When a surface Co atom (bonded to 9 Co, and to C of the adsorbate; 0.1 Å above the adsorbate-free surface's top heavy atom; one of 3 alike) beside the adsorbed product of the step Mo(CO)6 → Mo(CO)5* + CO* on adsorbate-free Co(0001) (at a coverage of 1.19/nm²) is calculated with PBEsol ΔSCF on r²SCAN+rVV10 geometries (remark: its lab check passed, but had no case like this; its calibration, in a metal, may not carry over; the product may have lower forms; about the mean of a spin-split line), the Co 2p3/2 core-level binding energy relative to EF (calibrated against one experimental peak) is 778.19 eV.